Compound & Space group & System & Functional & Quadrupole coupling constant C$_{Q}$(²⁷Al) [MHz] & Spin density integrated over the atom's Voronoi cell [electrons] \\
\hline
α-aluminum(III) oxide & R$\bar{3}$c & pair made of substitutional Mg on the Al site and a vacant O site (MgAl–VO), charge 0, spin 1/2, about C1 symmetry, nucleus: Al with 5 O at 1.80 to 1.96 Å, 2.91 Å from the atom with the most spin & r2SCAN on HSE06 geometries & 4.14 & 0.137 \\